Computed values

Task: estimate the DFT-r2SCAN result for (0001) cleavage through a layer of substitutional Ir on Ru sites in hexagonal Ru (P6_3/mmc) (iridium sheet concentration 3.95/nm², equivalent to 1 in every 4 primitive planar cells, neutral supercell, split at an interlayer distance of 2.13 Å).
Answer: traction (at a rigid opening of 2.2 Å) 7.07 GPa